Calculated properties

crystal  system  functional  remark  NQCC C_Q for Ga-71 [MHz]
low-density a-InGaZnO4 model with ρ = 4.75 g·cm⁻³  Ga atom (bonded to 4 O at 1.80 to 1.90 Å), defect-free, quenched sample 6  LAK on r2SCAN geometries  such values missed their lab check; a learned potential made the glass  -18.2